* TiBr4 on an initially clean (010) face of NiSi, orthorhombic Pnma cell, shortest axis b, molecularly adsorbed at 0.89 per nm²: vdW-DF2 (remark: the thin slab distorts; the surface is metastable, as it has a lower form; at best metastable, as a reacted form is lower in r2SCAN+rVV10) minimum Ti-Si distance between adsorbate Ti and surface Si 2.61 angstrom
* Ti(C6H6)2 on Si-terminated C54 TiSi2(111) with 15.4 preadsorbed Si atoms per nm², supercell area of 1.82 nm²: rev-vdW-DF2 (remark: the surface itself rearranges; the layer is metastable) nearest surface Si distance from adsorbate Ti 2.67 angstrom, longest intra-adsorbate Ti-C bond length 2.40 angstrom, max. C-C bond length (adsorbate) 1.43 angstrom
* TiBr4/Si(100)-p(2×2), clean surface with buckled dimers, molecularly adsorbed at 0.85 per nm²: r2SCAN+rVV10 (remark: partly dissociated, with a bond stretched by over 18%; the gap nearly closes, so it's sensitive to the cell and method; at best metastable, as a reacted form is lower in r2SCAN+rVV10) minimum Ti-Si distance between adsorbate Ti and surface Si 2.59 angstrom, minimum Br-Si distance between adsorbate Br and surface Si 2.34 angstrom, largest change in bromine-titanium bond length on adsorption 0.474 angstrom